According to TM, IrLiMgZn (F222) (remark: doubtful: the cell and its end members may not have kept one structure) has an energy of mixing from MgIrZn2 and MgIrLi2 in the I4/mmm structure of -37.50 meV/atom.